When Mo((CH3)3CN)2(N(CH3)2)2 adsorbed on Si-terminated hexagonal MoSi2(10-11) is calculated with r2SCAN+rVV10//rev-vdW-DF2 (remark: the same calculation in rev-vdW-DF2 missed its lab check on binding energies; some starts fell apart, so it may be short-lived), the ΔG of adsorption at 200 °C and a pressure of 10 Pa, harmonic adsorbate model is -0.76 eV, the ΔG of adsorption at 300 °C and a pressure of 10 Pa, harmonic adsorbate model is -0.35 eV and the ΔG of adsorption at 400 °C and a pressure of 10 Pa, harmonic adsorbate model is 0.05 eV.
When the gas-phase reaction MoO2F → MoO2 + F is calculated with a collision-limit estimate on CCSD(T)//PBE0-D3(BJ) with Lindemann falloff (remark: not checked against measurements; a large T1 diagnostic), the log10 of the upper limit to the rate constant in s⁻¹ at 300 °C in 100 Pa of N₂ is -37.7.
We ran RPBE at r2SCAN's lattice on the Sn-H pair (Sn_Ga–Hᵢ) in β-gallium sesquioxide in C2/m, No. 12 (charge 0, at a 6-fold site of Ga, Cs symmetry, local vibrational mode: the 3rd highest of 3, a bend or wag of H across its bonds to Ga and Ga) and found that its harmonic vibrational wavenumber is 1006 cm^-1.
When a free-standing (110) film of 2 cation layers cut from tetragonal (P42/nmc) HfO2 (indexed on a 3.6 × 3.6 × 5.2 Å cell, with 2 H2O taken up on each face per 26 Å² cell) is calculated with r2SCAN+rVV10 (remark: not checked against measurements), the mean cation Bader charge QB in cation layer 1 from the surface, averaged over the upper and lower faces is 2.69 e.
When vacancy-compensated monoclinic P21/c ZrO₂ (6.25 cation% La, 1.56% of O sites vacant) with the dopants in successively filled adjacent cation layers perpendicular to [010] of the polar phase (relaxed lattice, Zr₃₀La₂O₆₃ simulation cell) is calculated with DFT-LDA (remark: not checked against measurements), the total energy relative to the ferroelectric orthorhombic phase (Pca21) is -17.5 meV per formula unit.
When protonation of adsorbed acac by CH₃OH* to form Hacac* and CH₃O* on Ru(0001) (Hacac: acetylacetone (enol), acac: acetylacetonate) is calculated with rev-vdW-DF2 (remark: this method missed its lab check), the ETS − EIS, with the reactants adsorbed separately as the initial state is 0.16 eV.
We ran r2SCAN + one-dimensional multiphonon theory with HSE06 coupling on As at the Ga position (AsGa) in gallium mononitride (N↑ − N↓ equivalent to 1 μB at q = +1 and 0 μB at q = 0) (remark: one charge is never the lowest (negative U); one vibration describes it poorly; near or past the s-wave limit, so it only shows fast capture; such values missed their lab check badly, and real capture can be far faster) and found that its electron-capture cross section of the +1 charge state at 300 K, direct multiphonon process is 1.3e-13 cm².
We ran DD-RSH-CAM on B in an interstitial position (Bᵢ) in wurtzite beryllium monoxide (remark: a lower state may be missing; the guest may have taken a host atom's site; this method missed its lab check) and found that its maximum stable charge state, q_max is 3 e.
When the reaction CH3CCHCCH2* → CH2CCHCCH2* + H* on Al/Ni-terminated NiAl(110) is calculated with RPBE//rev-vdW-DF2 (remark: not checked against measurements), the reaction energy at infinite separation of the adsorbed species is 0.30 eV.
When an isolated neutral Li–Xe atom pair (sign convention: + for a positive Xe end, state: lowest found) is calculated with scalar-relativistic r2SCAN, the dipole at 0.1 Å internuclear separation is -0.54 D, the dipole at 0.125 Å internuclear separation is 1.41 D, the dipole at 0.15 Å internuclear separation is 2.14 D, the dipole at 0.2 Å internuclear separation is 1.84 D, the dipole at 0.25 Å internuclear separation is 1.77 D and the dipole at 0.3 Å internuclear separation is 2.15 D.
We ran DD-PBE0 on HSE06 geometries on the B-Ge pair (BSi–GeSi) in quartz (silicon(IV) oxide) in P3₂21, No. 154 (charge 0, spin 1/2, about C1 symmetry, nucleus: B with 3 O at 1.37 Å, part of the defect, 2.31 Å from the atom with the most spin) and found that its isotropic component of the boron-11 hyperfine interaction is -0.17 MHz, its ¹¹B anisotropic hyperfine constant b (A∥ = a + 2b) is 1.57 MHz, its e²qQ/h for ¹¹B is 3.52 MHz and its local spin population from Voronoi analysis is -0.003 electrons.
When NiAs-type PtSb (r2SCAN-relaxed structure) is calculated with hybrid DFT (HSE06), the product of bulk resistivity and electron mean free path for current along a, with constant mean free path is 11.1 ×10⁻¹⁶ Ω m², the ρλ along the c axis at constant λ is 11.3 ×10⁻¹⁶ Ω m² and the ρ0λ from the directionally averaged conductivity in the constant-mean-free-path approximation is 11.2 ×10⁻¹⁶ Ω m².
When the gas-phase reaction e + CHF₂Cl → CHFCl + F⁺ + 2e is calculated with PBE0-D3(BJ)//ωB97X-D3(BJ), the thermochemical threshold Eth(0 K) is 22.33 eV.
We ran r2SCAN+rVV10 on wurtzite GaN with Mg on 4.17% of the cation sites and O on 4.17% of the anion sites (stress-free, one quasi-random Ga46Mg2N46O2 cell) and found that its density ρ is 5.990 g/cm^3, its effective frequency of polar phonons polarised perpendicular to c is 550 cm^-1 and its effective polar phonon frequency parallel to c is 521 cm^-1.
When Cl on O's site in amorphous In-Ga oxide (In:Ga = 3:1) (charge +1, as a chloride ion, with Cl bonded to Ga at 2.29 Å, In at 2.67 Å, In at 2.75 Å) is calculated with DFT (r2SCAN) (remark: a learned potential made the glass), the maximum harmonic wavenumber ν̃_max of the defect atoms, host held fixed is 278 cm^-1 and the Bader partial charge on that chlorine is -0.62 e.
We ran RPBE//r2SCAN+rVV10 on the reaction Y(CH3)2* + F* → Y vacancy + YF(CH3)2(g) at a top Y atom (originally bonded to 8 F) on YF₃ (010) surface (1.66 nm^2 surface supercell) (remark: not checked against measurements) and found that its energy to desorb the etch product is 2.84 eV.